hydroxylated wurtzite ZnO(0001), with 5.6 bridging OH per nm², Mo(CO)6 adsorbed, 1.08 nm² cell by rev-vdW-DF2//r2SCAN+rVV10 (remark: not checked against measurements; the polar slab has an unscreened field) => E_ads of the molecule (negative = bound) -0.32 eV
Si0.5Ge0.5(100)-(2×1), with one H on each dimer atom, SiCl4 adsorbed, 1.22 nm² cell by r2SCAN+rVV10 (remark: not checked against measurements; one random arrangement of the alloy) => E_ads of the molecule (negative = bound) -0.32 eV
disordered RuO₂ layer on Ru(0001), with 3.8 OH per nm² (a model of ruthenium's native oxide), tetrakis(dimethylamido)titanium adsorbed, in-plane cell area 1.57 nm² by r2SCAN+rVV10 (remark: not checked against measurements; includes a change of the surface's moments; includes a rearrangement of the surface; one patch of a glass that a learned potential made) => E_ads of the molecule (negative = bound) -3.46 eV
bare Cu(110), MoO2Cl2 adsorbed on a full inhibitor layer of aniline (bound by aniline → C6H6N* + ½ H2; 3.7 per nm²), 1.08 nm² cell by rev-vdW-DF2//r2SCAN+rVV10 (remark: not checked against measurements; it binds more strongly between the inhibitors) => E_ads of the molecule (negative = bound) -0.59 eV
hydroxylated monoclinic HfO2(-111), with 2.3 terminal OH and 2.3 bridging OH per nm², Mo(CO)6 adsorbed, 1.31 nm² cell by rev-vdW-DF2//r2SCAN+rVV10 (remark: not checked against measurements) => E_ads of the molecule (negative = bound) -0.64 eV
amorphous Si₃N₄ with surface densities of 4.3 NH₂ and 4.3 NH per nm², tricarbonyl(trimethylenemethane)ruthenium adsorbed on a full inhibitor layer of pinacolborane (bound by HBpin + H* → BC6H12O2* + H2; 1.7 per nm²), less one molecule per cell,, in-plane cell area 1.16 nm² by optB88-vdW//r2SCAN+rVV10 (remark: not checked against measurements; one patch of a glass that a learned potential made; the slab has a lower form) => E_ads of the molecule (negative = bound) -0.97 eV
bare W(110), TaCl5 adsorbed on a full inhibitor layer of aniline (bound by aniline → C6H6N* + ½ H2; 2.7 per nm²), less one molecule per cell,, 1.48 nm² cell by rev-vdW-DF2//r2SCAN+rVV10 (remark: not checked against measurements) => E_ads of the molecule (negative = bound) -3.35 eV
a-SiO₂ (4.1 OH/nm²), bis(1-dimethylamino-2-propoxo)nickel adsorbed on a full inhibitor layer of (dimethylamino)trimethylsilane (bound by SiMe3(NMe2) + H* → SiC3H9* + C2H7N; 2.8 per nm²), in-plane cell area 1.45 nm² by ωB97M-V//r2SCAN+rVV10 (remark: not checked against measurements; crowded by its periodic images; one patch of a glass that a learned potential made; the slab has a lower form) => E_ads of the molecule (negative = bound) -0.70 eV